| crystal | case | theory | remark | Bader charge of the attacked W [e] | Bader charge of the leaving O [e] |
|---|---|---|---|---|---|
| WO₃ in the amorphous state | reaction W-O + H2S → W-SH + H-O of one molecule with one W-O bond, at one 1.7 Å bond picked for a low transition state, with the attacked W bonded to 4 O, and the leaving O to 1 W, before the molecule comes | r²SCAN+rVV10 | a learned potential made the glass; its cells are open ones, with large voids | 2.91 | -0.82 |